Calculated properties

Within RPBE, Ca2Pd3Ga (space group R-3m) (slab: large) (remark: +0.11 eV and +0.12 eV on other faces) is found to have an adsorption energy of O less that of OH by RPBE of 0.54 eV.